ZnInGaO4 (space group R3m), interstitial B, ordered model, charge +3, no free-carrier scattering, averaged over directions by HSE06 (partly with r2SCAN force constants) + T-matrix and Boltzmann transport (remark: the same calculation in r2SCAN missed its lab check on dopants that give free carriers; the defect's scattering is probably a little low; rough, as it's largely extrapolated to long waves; the real, disordered material conducts heat much less well) => phononic thermal conductivity at 300 K with 1 × 10²¹ defects per cubic centimetre 6.26 W/(m·K)